Simulation summary

Crystal, Symmetry, Theory, Highest longitudinal piezoelectric constant e [C m⁻²], Longitudinal d_max [pC/N], Maximum shear piezoelectric coefficient d [pC/N], abs(dh) [pC/N], Maximum longitudinal piezoelectric voltage coefficient g33* [mV m/N], Maximum k_t² [%]
GaMgON, "Pca21, no. 29", r2SCAN, 1.23, 6.5, 9.1, 0.2, 77.2, 6.9
InGa2N3, Cc, r2SCAN, 0.57, 2.3, 4.0, 0.2, 22.1, 1.0
CdC7H2O6·3H2O, "P1, no. 1", r2SCAN, 0.44, 16.5, 30.8, 6.1, 341, 6.4
zinc beryllium telluride (ZnBeTe2), "P-4m2, no. 115", r2SCAN+rVV10 and r2SCAN, 0.13, 1.6, 2.9, 0.0, 19.0, 0.2